Computed values

formula, symmetry, theory, formation energy [eV per atom]
orthorhombic Ti6WCo5, Cmmm, DFT-r2SCAN, -0.3